Simulation summary

1. cyclo[CCHCHCHCH]/RhSi(011) (MnP type, Si termination, axes b < a < c): optB88-vdW//rev-vdW-DF2 (remark: the same calculation in rev-vdW-DF2 missed its lab check) formation energy referenced to gas-phase CH4 and H2 5.54 eV
2. hydrogen-occupied oxygen vacancy (one H) in a-In-Ga-Zn-O, metal atomic ratio In:Ga:Zn = 1:2:1, site-averaged, E_F at the CBM, relative to ½O2 and ½H2: DFT (r2SCAN) (remark: a learned potential made the glass; not checked against measurements) ΔE_f (charge +1) 3.19 eV